Computed values

Formula	Symmetry	System	Theory	Share of the heat-carrying phonons' scattering that is by four-phonon collisions at 100 K by the Boltzmann equation in HSE06 [%]	Free path beyond which half of the heat is carried at 100 K by the Boltzmann equation in HSE06 [nm]
orthorhombic N2 Nb3	Immm, #71	temperature: 100	HSE06	7.5	254.8